Simulation summary

When the band of the twist of CH2 bonded to two C (mixed with the wag of CH2 bonded to two C; the higher in wavenumber of 2 such; one mode per cell) at the reacting site after the step Ru(chd)(CO)3 → Ru(chd)(CO)2* + CO (chd = 1,3-cyclohexadiene) on (101)-oriented alpha-cristobalite SiO2 with 4.9 Q3 Si-OH surface sites per nm² (cell area 1.6 nm²) is calculated with PBEsol (remark: not checked against measurements; the product may have lower forms), the infrared intensity I⊥ (per cell, field perpendicular to the surface plane) is 0.7 km/mol.